[r²SCAN] Ru at the grain boundary of a Σ5 (001) twist bicrystal of fcc Ir, substitutional at Ir site, 2.71 solute atoms/nm²: shortest Ru-Ir contact = 2.64 Å, QTAIM (Bader) atomic charge of the Ru solute = 0.40 e, solute-induced expansion normal to the boundary (relative to the clean boundary) = -0.02 Å